Cd₃Be₃SSe₅ (P3m1, No. 156), (0001) plane strained biaxially by -4.5%, remaining dimensions unchanged
functional: PBE
calculated smallest direct gap: 0.643 eV

Ge₂SbAlTe₅ (P3m1, No. 156), pressurized to 1 GPa
functional: rev-vdW-DF2
remark: doubtful
longest distance from Ge to its first shell of neighbours: 3.019 Å

ordered In₀.₅Al₀.₅N (Pna2₁, No. 33)
functional: PBE0@PBE
calculated band gap: 3.38 eV
observed: In0.5Al0.5N (alloy, wurtzite, P63mc): optical gap 2.56 eV (film, sputtered on sapphire, degenerate n-type 10^20-10^21 cm-3, Burstein-Moss shifted)

Sn₂GeSi₃N₈ (Pm, No. 6), -2.4% strain applied along the [001] axis
functional: PBE
calculated smallest direct gap: 1.901 eV